First-principles data

Within PBEsol+DMFT, Ni3Se4O10Cl2 [C2/m] (remark: not the ground state) is found to have a maximum long-time d-shell magnetic moment in the paramagnetic phase of 1.876 μ_B and a max. d-shell μ_inst of 1.911 μ_B.

The point defect W_Pt (site 2 of 2) in FePt3 [P4/mmm] (1-in-24 replacement) was studied in PBEsol+DMFT, where its maximum long-time d-shell magnetic moment in the paramagnetic phase equals 2.827 μ_B and its max. d-shell μ_inst equals 2.983 μ_B.